Calculated properties

Q: What does detailed balance with unit sticking on RPBE//rev-vdW-DF2 give for SiO adsorbed on Mo(111) (remark: the same calculation in rev-vdW-DF2 missed its lab check on binding energies)?
A: The log10(k_des/s⁻¹) at 200 °C is -21.7, the log10(k_des/s⁻¹) at 300 °C is -15.1 and the log10(k_des/s⁻¹) at 400 °C is -10.4.

Q: What does r2SCAN with HSE06 band edges give for aluminum in an interstitial position (Al_i) in alpha-silicon nitride [P31c] (remark: a lower state may be missing; the guest may have taken a host atom's site; such peaks were too low in GaN)?
A: The photoluminescence peak energy for radiative recombination of a valence-band hole with the defect in charge state 0 is 2.56 eV.

Task: estimate the r²SCAN result for interstitial Mo at the 30° Shockley partial in Si [Fd-3m] (Burgers vector 1/6⟨112⟩, line along ⟨110⟩, glide plane (111), core structure: glide set, with its core atoms paired along the line, one defect per 15.4 Å of line) (remark: this method missed its lab check).
Answer: dislocation binding energy of the defect with charge 0, positive if attractive 0.09 eV and dislocation binding energy of the defect with charge +1, positive if attractive 0.16 eV

Task: estimate the HSE06 on r2SCAN geometries result for an O atom (bonded to 1 In, 1 Ga and 1 Zn; 2.67 Å from the defect) at an O vacancy holding one H (charge -1; as H on metal; the missing O was bonded to 2 In and 2 Zn; nearest metals Zn at 1.7 Å, Zn at 1.9 Å, In at 2.7 Å, In at 2.7 Å and Ga at 3.2 Å) in amorphous InGaZnO4 (cooled at 270 K/ps) (remark: such values missed their lab check; a learned potential made the glass; metals trap two of the electrons, and in HSE06 such forms are almost never as stable as charge +1; includes a lasting rearrangement of the glass).
Answer: ¹⁷O quadrupole coupling C_Q (eQV_zz/h) 2.82 MHz

Q: What does r2SCAN+rVV10 give for the (100) surface of tetragonal (P42/nmc) HfO2 (indexed on the primitive cell, bare, lowest termination found) (remark: not checked against measurements)?
A: The surface energy is 1.73 J/m².

Q: What does r2SCAN+rVV10 give for a freestanding (0001)-oriented α-Ga2O3 (corundum structure, R-3c) film 4 cation layers thick (indices based on a 5.0 × 5.0 × 13.4 Å unit cell, bare surfaces) (remark: not checked against measurements; the k-mesh can miss a band edge)?
A: The mean ionization potential (IP) of the top and bottom surfaces is 7.15 eV, the EA (average of both surfaces) is 3.57 eV and the calculated E_gap (counting any surface states) is 3.58 eV.

Q: What does r2SCAN ΔSCF on r2SCAN+rVV10 geometries give for a surface Ru atom (bonded to 9 Ru, and to W of the adsorbate; 0.1 Å below the adsorbate-free surface's top heavy atom) beside intact adsorbed WF6 on bare Ru(0001) (coverage 0.99 per nm²) (remark: its lab check passed, but had no case like this)?
A: The Ru 3d5/2 core-electron binding energy (CEBE) from E_F on a scale anchored to one measured line is 279.56 eV, the Ru 3d5/2 core-level shift with respect to the substrate line is -0.44 eV, the Ru 3d5/2 initial-state shift vs. the substrate line is -0.60 eV and the final-state term of ΔE_B(Ru 3d5/2) relative to the substrate peak is 0.16 eV.

Q: What does ωB97M-V//ωB97X-D3(BJ) give for the gas-phase dissociative ionization e⁻ + Ti(C5Me5) → Ti⁺ + C5Me5 + 2 e⁻ (remark: not checked against measurements; a ground state's spin is unsure)?
A: The 0 K thermochemical limit for the reaction is 9.74 eV.